Simulation summary

oxidative addition reaction Co(CH2CHCH2)(CO)2 + H2 → CoH2(CH2CHCH2)(CO)2 in the gas phase / PW6B95-D3(BJ)//ωB97X-D3(BJ) (remark: the same calculation in ωB97M-V missed its lab check on activation energies) / enthalpy change at 298 K from the separated reactants to the singlet activated complex of step 1 of 2 3.5 kJ mol⁻¹
the gas-phase silylation Ir(MeCp)(cod) + SiH4 → Ir(SiH3)(cod) + MeCpH, MeCpH: 1-methylcyclopentadiene, cod: 1,5-cyclooctadiene / PW6B95-D3(BJ)//ωB97X-D3(BJ) (remark: not checked against measurements) / enthalpy change at 298 K from the separated reactants to the singlet activated complex of step 1 of 2 95.0 kJ mol⁻¹